First-principles data

ordered Ge1.5Si1.5N4 (C2, monoclinic) | PBEsol | volume: 10 Å³ per atom